Calculated properties

We ran PBE0-D3(BJ)//ωB97X-D3(BJ) on the gas-phase dissociative electron attachment e⁻ + FeOBr2 → FeBr2⁻ + O (remark: not checked against measurements) and found that its thermochemical threshold at 0 K is 0.17 eV.
We ran PBE0-D3(BJ)//ωB97X-D3(BJ) on the gas-phase dissociative ionization e⁻ + SiMe3(OEt) → SiMe2(OEt)⁺ + CH3 + 2 e⁻ (remark: not checked against measurements) and found that its thermochemical threshold at 0 K is 9.77 eV.
When the gas-phase dissociative ionization e⁻ + Mo(NtBu)2(NMe2)2 → Mo(NtBu)2(NMe2)⁺ + NMe2 + 2 e⁻ is calculated with r2SCAN-D4//ωB97X-D3(BJ) (remark: not checked against measurements), the thermochemical threshold at 0 K is 9.28 eV.
When the gas-phase DEA channel MoO2Cl(OH) + e⁻ → MoO2Cl + OH⁻ is calculated with r2SCAN-D4//ωB97X-D3(BJ) (remark: not checked against measurements), the thermochemical threshold at 0 K is 3.05 eV.